Formula; Symmetry; System; Functional; Result
Ni2Al5; R-3m; +1.6% biaxial strain in the (0001) plane, other dimensions held; EAM (force field); "energy relative to the unstrained structure 5.243 meV/atom; average in-plane normal stress (+ tensile, − compressive) 3.540 GPa"
GaIn₂K; F-43m, no. 216; -; SCAN; mean atomic volume 25.9 A^3/atom